r²SCAN + SOC run on ordered InTe0.5Se0.5 (space group P-6m2) (remark: The undoped crystal's own electrons and holes change the coefficient by 10 μV/K or more up to 10¹⁸ per cm³ at 600 K and up to 10¹⁹ at 900 K, and the second set's often at heavier doping and lower temperature too. Those values, of which some even have their sign reversed, hang on the gap, and on giving electrons and holes the same relaxation time. r2SCAN usually makes a gap too narrow. HSE06 gives these bands a gap of 0.59 eV) finished: undoped conductivity σ along lattice vector a divided by scattering time τ at 300 K = 0.00082 ×10¹⁸ per Ω m s, undoped conductivity σ along lattice vector a divided by scattering time τ at 600 K = 0.060 ×10¹⁸ per Ω m s, undoped conductivity σ along lattice vector a divided by scattering time τ at 900 K = 0.33 ×10¹⁸ per Ω m s, intrinsic c-axis conductivity normalised by the relaxation time τ at 300 K = 0.0026 ×10¹⁸ per Ω m s, intrinsic c-axis conductivity normalised by the relaxation time τ at 600 K = 0.16 ×10¹⁸ per Ω m s, intrinsic c-axis conductivity normalised by the relaxation time τ at 900 K = 0.71 ×10¹⁸ per Ω m s